DFT results

a single Rh atom on a free-standing 1H-MoS2 sheet one layer thick, with one S vacancy on its upper face, stretched 4% biaxially (adsorption site on approach from below) was studied in r²SCAN+rVV10 (remark: this method missed its lab check), where its Δz from the sheet mid-plane (positive upward) equals -2.11 Å. a single Ne atom on a freestanding h-BN monolayer with one N vacancy (transition state for passage through the defect, whose two faces differ after relaxation, one taken as the upper) was studied in r²SCAN+rVV10, where its height above the sheet's mid-plane equals -0.19 Å, its lateral distance from the defect center equals 0.74 Å, its q_Bader(Ne) equals -0.08 e, its shortest distance between the guest Ne and the B atoms of the sheet equals 1.74 Å, its pore widening, taken as the average in-plane shift of the nearest atoms away from the guest equals 0.27 Å and its maximum displacement d_max of any atom in the sheet equals 1.34 Å. one Pt atom on free-standing monolayer h-BN with a 21.8° tilt boundary of pentagons and heptagons, with B-B bonds (at the transition state for passing through) was studied in r²SCAN+rVV10, where its Δz from the sheet mid-plane (positive upward) equals 0.32 Å, its q_Bader(Pt) equals -0.71 e, its Hirshfeld spin population of Pt, N↑ − N↓ equals 0.00 Bohr magnetons, its spin moment of the whole cell (N↑ − N↓) equals 0 Bohr magnetons, its shortest Pt-B distance equals 1.95 Å and its shortest Pt-N distance equals 1.97 Å. Within r²SCAN+rVV10, a single Ag atom on a free-standing 1H-MoS2 sheet one layer thick, with one S vacancy on its upper face, stretched 6% biaxially (adsorption site on approach from below) (remark: this method missed its lab check) is found to have a Δz from the sheet mid-plane (positive upward) of -3.04 Å. Within rev-vdW-DF2, single Pd atom on S-deficient freestanding monolayer 1H-TaS2, one S atom removed from the top surface (relaxed adsorption geometry, approach from above) (remark: the same calculation in r2SCAN+rVV10 missed its lab check) is found to have a Δz from the sheet mid-plane (positive upward) of 1.64 Å. Within r²SCAN+rVV10, one Au adatom on free-standing monolayer h-BN with a Stone-Wales defect (in its most strongly bound position) (remark: the atom heals the defect) is found to have a Δz from the sheet mid-plane (positive upward) of 2.42 Å, a q_Bader(Au) of -0.11 e, a Hirshfeld spin population of Au, N↑ − N↓ of 0.81 Bohr magnetons, a spin moment of the whole cell (N↑ − N↓) of 1 Bohr magnetons and a shortest Au-N distance of 2.39 Å. Within r²SCAN+rVV10, Ag/1T-TiS2 monolayer with one upper-face S monovacancy (one Ag atom, no substrate) (saddle-point geometry for through-sheet diffusion) is found to have a Δz from the sheet mid-plane (positive upward) of -0.21 Å, a q_Bader(Ag) of 0.17 e, a Hirshfeld spin population of Ag, N↑ − N↓ of 0.03 Bohr magnetons, a spin moment of the whole cell (N↑ − N↓) of 3 Bohr magnetons, a shortest Ag-S distance of 2.38 Å and a shortest Ag-Ti distance of 2.53 Å. Within r²SCAN+rVV10, Sc/1T-ZrS2 monolayer with one upper-face S monovacancy (one Sc atom, no substrate) (in its most strongly bound position) is found to have a Δz from the sheet mid-plane (positive upward) of 2.58 Å, a q_Bader(Sc) of 1.57 e, a Hirshfeld spin population of Sc, N↑ − N↓ of 0.13 Bohr magnetons, a spin moment of the whole cell (N↑ − N↓) of 1 Bohr magnetons, a shortest Sc-S distance of 2.39 Å and a shortest Sc-Zr distance of 3.15 Å. Within rev-vdW-DF2, one Ti atom on substrate-free monolayer 1H-TaS2 with an isolated O_S point defect in the top S sublayer (saddle-point geometry for through-sheet diffusion) is found to have a Δz from the sheet mid-plane (positive upward) of -0.27 Å, a q_Bader(Ti) of 1.47 e, a Hirshfeld spin population of Ti, N↑ − N↓ of 0.00 Bohr magnetons, a spin moment of the whole cell (N↑ − N↓) of 0 Bohr magnetons, a shortest Ti-O distance of 1.93 Å and a shortest Ti-S distance of 2.26 Å. Within r²SCAN+rVV10, single W atom on freestanding monolayer h-BN with one N vacancy (adsorption site on approach from below) (remark: this method missed its lab check) is found to have a Δz from the sheet mid-plane (positive upward) of -1.74 Å. Within r²SCAN+rVV10, one Al atom on substrate-free monolayer 1H-MoTe2 with an isolated O_Te point defect in the top Te sublayer (adsorption site on approach from below) (remark: this method missed its lab check) is found to have a Δz from the sheet mid-plane (positive upward) of -3.70 Å. Within rev-vdW-DF2, single In atom on S-deficient freestanding monolayer 1H-TaS2, one S atom removed from the top surface (adsorption site on approach from below) (remark: the same calculation in r2SCAN+rVV10 missed its lab check) is found to have a Δz from the sheet mid-plane (positive upward) of -3.65 Å. h-BN monolayer, free-standing, with a 21.8° tilt grain boundary of 5- and 7-membered rings with like-atom B-B bonds, and one Al atom (saddle-point geometry for through-sheet diffusion) was studied in r²SCAN+rVV10, where its Δz from the sheet mid-plane (positive upward) equals 0.21 Å, its q_Bader(Al) equals 2.29 e, its Hirshfeld spin population of Al, N↑ − N↓ equals 0.17 Bohr magnetons, its spin moment of the whole cell (N↑ − N↓) equals 1 Bohr magnetons, its shortest Al-N distance equals 1.75 Å and its shortest Al-B distance equals 1.94 Å. Within r²SCAN+rVV10, Mn single atom on defective free-standing 1H-WS2 monolayer with a four-atom vacancy (1 W + 3 neighbouring S) cut from the upper side (adsorption site on approach from below) (remark: this method missed its lab check) is found to have a Δz from the sheet mid-plane (positive upward) of -0.26 Å. Within r²SCAN+rVV10, one Ta atom on substrate-free monolayer 1H-WSe2 with an isolated O_Se point defect in the top Se sublayer (adsorption site on approach from below) (remark: this method missed its lab check) is found to have a Δz from the sheet mid-plane (positive upward) of -3.61 Å. one Pd atom on free-standing monolayer 1T-HfSe2 with one Se vacancy in the upper face (at the transition state for passing through) was studied in r²SCAN+rVV10, where its Δz from the sheet mid-plane (positive upward) equals -0.15 Å, its q_Bader(Pd) equals -0.41 e, its shortest Pd-Se distance equals 2.57 Å, its shortest Pd-Hf distance equals 2.61 Å and its sheet deformation energy equals 0.43 eV.